Simulation summary

According to GGA-PBE, the (0001) surface of hcp Sc (P63/mmc) (10.3 Å film) has a calculated bandgap of 0.00 eV. Experiment gives bulk Sc (P63/mmc) a band gap of 0 eV (a metal, no gap).